DFT results

At the r2SCAN level, orthorhombic barium magnesium fluoride in Cmc2₁ (r2SCAN+rVV10 optimized structure) shows a high-frequency dielectric constant of 2.25.